1. Ga2Sc7Te2 (space group Imm2), neutral gallium vacancy defect, Ga-rich: r2SCAN E_f 2.65 eV
2. Zn4Te3Se (space group P-43m), neutral zinc vacancy defect, Zn-rich: r2SCAN+rVV10 E_f 2.62 eV